Computed values

L12 Pt3Y in Pm-3m | PBEsol (remark: doubtful) | electrical resistivity at 300 K 13.8 uOhm cm
NbZr3N4 in P-6m2 | PBEsol | electrical resistivity at 300 K 29.6 uOhm cm
rock-salt YSe in Fm-3m, +1% biaxial strain in the (001) plane | PBEsol | electrical resistivity at 300 K 34.7 uOhm cm
cubic ZrC, under an applied pressure of 2 GPa | PBEsol | electrical resistivity at 300 K 15.4 uOhm cm; vs expt.: ZrC (cubic (A1), Fm-3m) at ambient pressure: resistivity 42 μΩ cm
D022 HfAl3 in I4/mmm | PBEsol | electrical resistivity at 300 K 9.9 uOhm cm
cubic NbW in Pm-3m | r²SCAN | electrical resistivity at 300 K 4.7 uOhm cm
bcc Mo, uniaxial ε_[111] = +3%, ε_⊥ = 0 | PBEsol | electrical resistivity at 300 K 6.0 uOhm cm; vs expt.: unstrained Mo (Im-3m): resistivity 5.4 μΩ cm (298 K)
trigonal NbTaC in P3m1 | PBEsol | electrical resistivity at 300 K 21.1 uOhm cm